Computed values

Within HISS, the point defect Si_{i} in β-trisilicon tetranitride (overall spin moment 0 μB when the defect charge is +2, 1 μB when it is +1) (remark: other motions may carry the capture; such barriers missed their lab check, and real ones can be far lower) is found to have a Marcus barrier for valence-band hole capture by the +1 charge state of 1.05 eV.

Within HISS, the point defect Ga_{N} in wurtzite gallium mononitride (μ_tot(q = +3) = 1 μB, μ_tot(q = +2) = 2 μB, q = +2 in a metastable atomic configuration) (remark: one charge is never the lowest (negative U); one vibration describes it poorly; such barriers missed their lab check, and real ones can be far lower) is found to have an electron capture barrier from Marcus theory (initial charge state +3) of 0.38 eV.

Within DFT (r2SCAN), the Sb_{Si}-Se_{Si} associate in diamond cubic elemental silicon (Fd-3m, #227) (overall spin moment 0 μB when the defect charge is +1, 1 μB when it is 0) (remark: it has rearranged away from the named sites; depends on the cell's size; such barriers missed their lab check, and real ones can be far lower) is found to have an electron capture barrier from Marcus theory (initial charge state +1) of 0.02 eV.

Within DFT (r2SCAN), the point defect Pt_{i} in 4H-carborundum (overall spin moment 0 μB when the defect charge is +2, 1 μB when it is +1) (remark: other motions may carry the capture; such barriers missed their lab check, and real ones can be far lower) is found to have an electron capture barrier from Marcus theory (initial charge state +2) of 1.51 eV.

Within DFT (r2SCAN), the point defect Cu_{Hf} in m-hafnium(IV) oxide (μ_tot(q = -1) = 2 μB, μ_tot(q = -2) = 1 μB, q = -2 in a metastable atomic configuration) (remark: the spin is unsure; such barriers missed their lab check, and real ones can be far lower) is found to have an electron capture barrier from Marcus theory (initial charge state -1) of 1.47 eV.

Within DFT (r2SCAN), S on O's site next to a vacancy of O in alpha-quartz SiO2 (P3221) (net spin 1 μB at charge -1 and 0 μB at charge -2, in a metastable form at charge -2) (remark: the same atoms are lower as another defect; one charge would lose its carrier to a band; from an extrapolated curve; such barriers missed their lab check, and real ones can be far lower) is found to have an electron capture barrier from Marcus theory (initial charge state -1) of 0.63 eV.

The point defect Ir_{Al} in alpha-aluminum(III) oxide (R-3c, #167) (overall spin moment 2 μB when the defect charge is -2, 1 μB when it is -3) was studied in DFT (r2SCAN) (remark: one charge is never the lowest (negative U); the spin is unsure; one vibration describes it poorly; from an extrapolated curve; such barriers missed their lab check, and real ones can be far lower), where its electron capture barrier from Marcus theory (initial charge state -2) equals 0.27 eV and its Marcus barrier for valence-band hole capture by the -3 charge state equals 1.04 eV.

Within DD-r2SCAN, the point defect Mn_{i} in zinc-blende Si0.5Ge0.5 (ordered-alloy cell, N↑ − N↓ equivalent to 4 μB with defect charge +1 and 3 μB with defect charge 0) (remark: the spin is unsure; such barriers missed their lab check, and real ones can be far lower) is found to have an electron capture barrier from Marcus theory (initial charge state +1) of 0.10 eV and a Marcus barrier for valence-band hole capture by the 0 charge state of 1.34 eV.